Simulation summary

Compound, Space group, Method, Remark, Electron effective mass m* [m_0]
TiSiC2, #156, GLLB-SC, doubtful, 0.38
ZrSr4Ba2O8, #139, r²SCAN, -, 0.57
MgSiPAs, #24, r²SCAN, -, 0.35
BaSe2O6, #146, rVV10, -, 1.49
ZrSrP2O8, #12, r²SCAN, -, 1.93
Zn2HgTe3, #44, MGGAC, -, 0.13
Cs2Ag2ZnHgSe4, C222, rev-vdW-DF2, doubtful: the gap is so narrow that the bands may be inverted, 0.11
NaGeP, P63mc, GGA-PBEsol, -, 0.26
InGa5As6, P3m1, HSE, -, 0.05
Zn3Pb2S2Se3, #160, r²SCAN+rVV10, -, 0.73
NbHfLaO6, #163, LDA, doubtful, 2.10
Cu3Ga2YO6, #12, AM05, -, 0.52